{"compound": "β-gallium(II) sulfide", "space_group": "P63/mmc", "method": "r2SCAN+rVV10 with independent particles and HSE06's gap", "ion-clamped dielectric constant within the independent-particle approximation (IPA)": 6.17, "spread of the absorption onset energy E_onset between polarisations [eV]": 0.98, "maximum theoretical power conversion efficiency (PCE) of a solar absorber layer 500 nm thick [%]": 4.2, "absorption coefficient at 589 nm [per μm]": 0.00, "lab value": "electronic permittivity = 6.7 (hexagonal, in the basal plane)"}